DFT results

ScFeCo2 in R-3m | r2SCAN meta-GGA | theoretical density 6.69 g/cc | formation energy with respect to competing phases 41 meV per atom | cohesive energy per atom 4.75 eV atom⁻¹